According to r2SCAN, VMoN2 (vanadium molybdenum nitride) (P-3m1) has an electronic density of states near the Fermi level (within about 0.4 eV) of 0.440 states/eV per atom.